Computed values

[r2SCAN+rVV10] FrK5Cl6 [C2/m]: m_e* = 0.44 mₑ
[DFT (r2SCAN)] AgBiCuF6 [C2/c]: m_e* = 19.00 mₑ